Computed values

Cu₂NiSnO₄ (P2/m), spiral order, spins rotating in 90° steps / AM05+U / net moment: 0.0 μB per atom
CoAgCu₆ (Pmm2) / DFT (PBEsol) / net moment: 0.0 μB per atom
Ni₂AgCu₅ (C2/m), +3% uniaxial strain parallel to [001] / HSE03 / net moment: 0.2 μB per atom
LaCoBi2 (P4/nmm) / mBEEF / net moment: 0.4 μB per atom